First-principles data

Task: estimate the DFT (r2SCAN) result for an In atom (bonded to 6 O at 2.06 to 2.37 Å) in amorphous InGaZnO₄ with a low mass density of 5.53 g cm⁻³ (defect-free quenched configuration #3) (remark: such values missed their lab check, which had only other elements; a learned potential made the glass).
Answer: ¹¹⁵In quadrupolar coupling constant C_Q 142 MHz and η (EFG) 0.85